Simulation summary

We ran vdW-DF-cx on TeSe2 (P-3m1) and found that its density is 6.02 g/cm³, its energy above competing phases is -17 meV/atom and its states at Fermi level is 0.01 per eV per atom. We ran r²SCAN+rVV10 on V2OF5 (P4cc) and found that its energy of formation is -3.14 eV/atom. We ran DFT-HSE06 on MgAl2Se4 (I-4) and found that its calculated least direct gap is 3.78 eV. We ran PBEsol+U+V (U and V by linear response) on VOF2 (P4/nmm) (element: V) and found that its band gap by PBEsol+U+V is 3.97 eV.